With HSE06 ΔSCF on r2SCAN+rVV10 geometries, we obtain for an Al atom (in AlHO; bonded to O, and to 3 O of the surface) of the adsorbed product of the step (O)2AlCl* + H2O → (O)2Al(OH)* + HCl (earlier: AlCl3 monomer binds at O-H and loses Cl as HCl, then the grafted group loses Cl as HCl to another O-H) on hydroxylated α-Al2O3(0001) termination with 15.3 μ-OH/nm² (coverage 0.73 per nm²) (remark: its lab check passed, but had no case like this; the product may have lower forms) an Al 2p3/2 core-level shift with respect to the substrate line of 0.00 eV. With HSE06 ΔSCF on r2SCAN+rVV10 geometries, we obtain for a surface Al atom (bonded to 3 N, and to Xe of the adsorbate; 0.1 Å below the adsorbate-free surface's top heavy atom) beside reacted XeF2 (split into Xe (on Al) and 2 × F (on Al)) on pristine AlN (10-10) facet (coverage 1.08 per nm²) (remark: its lab check passed, but had no case like this; other products may be lower) an Al 2p3/2 core-level shift with respect to the substrate line of 0.75 eV.